{"formula": "Bi2WO10Te2", "sg": "C2/c, No. 15", "xc": "r2SCAN+rVV10", "occupation n_5s per Te atom": 1.4, "normalized first moment of the occupied Te 5s projected density of states about the VBM [eV]": -8.11, "occupation n_5p per Te atom": 1.9, "normalized first moment of the occupied Te 5p projected density of states about the VBM [eV]": -4.27, "occupation n_2p per O atom": 4.9, "normalized first moment of the occupied O 2p projected density of states about the VBM [eV]": -2.84}
{"formula": "Hg2SeIBr", "sg": "C2/m, No. 12", "xc": "r2SCAN+rVV10", "average volume per atom [Å³ per atom]": 32.6}
{"formula": "FeDy6Te2", "sg": "P-62m, No. 189", "xc": "r2SCAN+rVV10", "modulus of rigidity (G) [GPa]": 35.9, "Young's modulus of elasticity [GPa]": 90.3, "Poisson's coefficient ν": 0.26, "density [g/cc]": 9.06, "modulus of hydrostatic compression [GPa]": 61.3, "universal anisotropy index A^U": 0.46}
{"formula": "AlNbSc2B8", "sg": "P6/mmm, No. 191", "xc": "r2SCAN meta-GGA", "occupation n_3d per Sc atom": 1.9, "centre of gravity of the occupied Sc 3d states with respect to the Fermi energy [eV]": -2.97, "occupation n_4d per Nb atom": 4.0, "centre of gravity of the occupied Nb 4d states with respect to the Fermi energy [eV]": -4.06, "occupation n_3p per Al atom": 1.4, "centre of gravity of the occupied Al 3p states with respect to the Fermi energy [eV]": -7.99}